Computed values

compound & system & method & remark & result \\
\hline
amorphous In-Ga-Zn oxide (In:Ga:Zn = 4:2:3) & defect-free, quenched sample 6 & HSE06 ΔSCF on r2SCAN geometries & such values missed their lab check; a learned potential made the glass & shift in the average binding-energy separation (O 1s minus In 3d) with respect to crystalline In$_2$O$_3$ 0.07 eV; avg. O 1s − Ga 2p BE separation shift (sample minus β-Ga$_2$O$_3$ crystal) -0.29 eV; shift in the average binding-energy separation (O 1s minus Zn 2p) with respect to crystalline ZnO -0.20 eV \\
amorphous InGaZnO$_4$ (a-InGaZnO$_4$) & melt-quench model no. 1, without defects & r2SCAN ΔSCF & such values missed their lab check; a learned potential made the glass & shift in the average binding-energy separation (O 1s minus In 3d) with respect to crystalline In$_2$O$_3$ 0.11 eV; avg. O 1s − Ga 2p BE separation shift (sample minus β-Ga$_2$O$_3$ crystal) -0.29 eV; shift in the average binding-energy separation (O 1s minus Zn 2p) with respect to crystalline ZnO -0.28 eV \\
amorphous In-Ga-Zn oxide (In:Ga:Zn = 5:1:3) & defect-free, quenched sample 4 & LAK ΔSCF on r2SCAN geometries & such values missed their lab check; a learned potential made the glass & shift in the average binding-energy separation (O 1s minus In 3d) with respect to crystalline In$_2$O$_3$ 0.08 eV; avg. O 1s − Ga 2p BE separation shift (sample minus β-Ga$_2$O$_3$ crystal) -0.42 eV; shift in the average binding-energy separation (O 1s minus Zn 2p) with respect to crystalline ZnO -0.50 eV \\
amorphous In-Ga oxide (In:Ga = 1:1) & defect-free, quenched sample 4 & LAK ΔSCF on r2SCAN geometries & such values missed their lab check; a learned potential made the glass & shift in the average binding-energy separation (O 1s minus In 3d) with respect to crystalline In$_2$O$_3$ 0.11 eV; avg. O 1s − Ga 2p BE separation shift (sample minus β-Ga$_2$O$_3$ crystal) -0.25 eV \\